DFT results

SiOCH model surface of methylated a-SiO2 (2.8 Si-CH3/nm², 1.4 OH/nm²), reaction [C4H12NSi]* + Ru(acac)2(CO)2 → [C4H12NSi]Ru(acac)2(CO)* + CO (Ru(acac)2(CO)2 = bis(acetylacetonato)dicarbonylruthenium) at a full inhibitor layer of bis(dimethylamino)dimethylsilane (bound by SiMe2(NMe2)2 + H* → SiC4H12N* + C2H7N; 0.7 per nm²), A = 1.45 nm², P = 10 Pa
functional: transition-state theory on ωB97M-V//r2SCAN+rVV10
remark: not checked against measurements; one patch of a glass that a learned potential made; the slab may have a lower form; with estimated vibrations
log10 of the net rate per site in s⁻¹ at 150 °C, ignoring competing reactions: -16.0
log10 of the net rate per site in s⁻¹ at 250 °C, ignoring competing reactions: -13.6
log10 of the net rate per site in s⁻¹ at 350 °C, ignoring competing reactions: -11.9